First-principles data

According to PET-OMat-S (machine-learned potential), the Ti-Mo-Ru compound Ti3MoRu2 (P4/mmm) has an E_f of -0.52 eV/atom.
According to DFT-HSE06, the Zn-Cu compound Zn5Cu4 (I4/mmm) has an E_f of -0.09 eV/atom.
At the DFT-PBEsol level, LiTiPdAl (F-43m) shows an E_f of -0.60 eV/atom.
According to DFT-HSE06, the Ga-Al-Bi compound Ga2AlBi3 (Pmm2) (remark: doubtful: it includes the strain energy of another functional's geometry) has an E_f of -0.04 eV/atom.
According to DFT-HSE06, Au6BSn2 (Fm-3m) has an E_f of 0.18 eV/atom.
At the r²SCAN+SOC level, the lanthanum tin selenide La4SnSe3 (I4/mmm) (remark: doubtful: it includes the strain energy of another functional's geometry) shows an E_f of -1.95 eV/atom.
According to PET-OMAD-S (machine-learned potential), the Al-Ag-Cu compound AlAgCu4 (F-43m) has an E_f of -0.03 eV/atom.
According to DFT-PBEsol, the potassium sodium titanium telluride K2Na2TiTe4 (C222) has an E_f of -0.83 eV/atom.
At the DFT-r2SCAN level, LuMgPO (R-3m) shows an E_f of -2.16 eV/atom.
According to DFT (LDA), GaAl4N5 (I-4) (remark: doubtful: it includes the strain energy of another functional's geometry) has an E_f of -1.54 eV/atom.
At the WC level, Hf3CB2 (I4/mmm) (remark: doubtful: it includes the strain energy of another functional's geometry) shows an E_f of -0.60 eV/atom.
According to DFT-r2SCAN, the platinum silicide Pt3Si2 (P-3m1) has an E_f of -0.54 eV/atom.